First-principles data

Crystal, Space group, Functional, Result, expt.
CsBH4, "F-43m, No. 216", r2SCAN, D_calc 2.49 g/cm3; decomposition energy (negative if stable) -121 meV/atom; cohesive energy E_c 3.16 eV/atom, "CsBH4 (cubic, Fm-3m): density 2.404 g/cm³"
AuPtTh, "P-6m2, No. 187", PBE, D_calc 15.33 g/cm3; decomposition energy (negative if stable) 122 meV/atom; cohesive energy E_c 5.82 eV/atom; density of states at the Fermi level 0.93 per eV per atom, -
BiKP2Se6, "P2_1, No. 4", r²SCAN+rVV10, D_calc 4.82 g/cm3; decomposition energy (negative if stable) -28 meV/atom; cohesive energy E_c 3.17 eV/atom, -
PdKSb, "Cmcm, No. 63", r2SCAN, D_calc 5.60 g/cm3; density of states at the Fermi level 0.02 per eV per atom, -
SnInP, "P3m1, No. 156", r2SCAN, D_calc 5.06 g/cm3; decomposition energy (negative if stable) 84 meV/atom; cohesive energy E_c 3.18 eV/atom; density of states at the Fermi level 0.04 per eV per atom, -
Cu2KSe2, "I4/mmm, No. 139", rev-vdW-DF2, D_calc 5.07 g/cm3; decomposition energy (negative if stable) -21 meV/atom; density of states at the Fermi level 0.55 per eV per atom, -
InK2Br3, "Cmcm, No. 63", vdW-DF-cx, D_calc 3.50 g/cm3; decomposition energy (negative if stable) 15 meV/atom, -
HF2Cl, "Cmc2_1, No. 36", r²SCAN+D4, D_calc 2.04 g/cm3; decomposition energy (negative if stable) 72 meV/atom, -
ZnCu3Mg2, "R-3m, No. 166", PBE, D_calc 5.63 g/cm3; decomposition energy (negative if stable) -9 meV/atom; cohesive energy E_c 2.63 eV/atom; density of states at the Fermi level 0.39 per eV per atom, -
AgGaGeS4, I-4, r2SCAN, D_calc 3.95 g/cm3; decomposition energy (negative if stable) 0 meV/atom; cohesive energy E_c 3.59 eV/atom, "AgGaGeS4 (Fdd2): density 3.97 g/cm³ (X-ray density, X-ray diffraction)"
Na5CN2, "R-3m, No. 166", r2SCAN, D_calc 1.34 g/cm3; decomposition energy (negative if stable) 102 meV/atom; cohesive energy E_c 3.08 eV/atom; density of states at the Fermi level 0.21 per eV per atom, -
GaAuP4, "C222_1, No. 20", r2SCAN, D_calc 5.31 g/cm3; cohesive energy E_c 3.47 eV/atom, -
Na3HS, R-3c, r2SCAN, D_calc 1.95 g/cm3; decomposition energy (negative if stable) 51 meV/atom; cohesive energy E_c 2.53 eV/atom, -
AgRhH2, "R-3m, No. 166", r2SCAN, D_calc 9.51 g/cm3; decomposition energy (negative if stable) 7 meV/atom; cohesive energy E_c 3.25 eV/atom; density of states at the Fermi level 0.23 per eV per atom, -
HfLiS2, "P-3m1, No. 164", r²SCAN+rVV10, D_calc 6.06 g/cm3; decomposition energy (negative if stable) 26 meV/atom; cohesive energy E_c 5.34 eV/atom; density of states at the Fermi level 0.29 per eV per atom, -
tetragonal IrTi, -, r2SCAN, D_calc 13.41 g/cm3; decomposition energy (negative if stable) 24 meV/atom; cohesive energy E_c 6.84 eV/atom; density of states at the Fermi level 0.93 per eV per atom, -
ZnZr7, "C2, No. 5", PBEsol, D_calc 6.88 g/cm3; density of states at the Fermi level 0.96 per eV per atom, -
Sr2CO3F2, "Cm, No. 8", r2SCAN, D_calc 3.92 g/cm3; decomposition energy (negative if stable) 71 meV/atom; cohesive energy E_c 5.74 eV/atom, -
Sn4In2ScY, "I4/mmm, No. 139", r²SCAN+rVV10, D_calc 7.16 g/cm3; decomposition energy (negative if stable) 59 meV/atom; cohesive energy E_c 3.87 eV/atom; density of states at the Fermi level 0.45 per eV per atom, -
Ga6Pt2Pd, "P-3m1, No. 164", PBEsol, D_calc 9.80 g/cm3; density of states at the Fermi level 0.37 per eV per atom, -
SnTc2U, "Fm-3m, No. 225", r2SCAN, D_calc 12.61 g/cm3; cohesive energy E_c 5.44 eV/atom; density of states at the Fermi level 0.846 per eV per atom, -
Zr3Ba8O14, "P2/c, No. 13", r2SCAN, D_calc 5.91 g/cm3; decomposition energy (negative if stable) 35 meV/atom; cohesive energy E_c 6.17 eV/atom, -
SnHfOs2, "Fm-3m, No. 225", PBE, D_calc 16.50 g/cm3; decomposition energy (negative if stable) 107 meV/atom; cohesive energy E_c 6.82 eV/atom, -
Ca2PI, "R-3m, No. 166", r²SCAN+rVV10, D_calc 3.38 g/cm3; decomposition energy (negative if stable) -67 meV/atom; cohesive energy E_c 4.00 eV/atom, -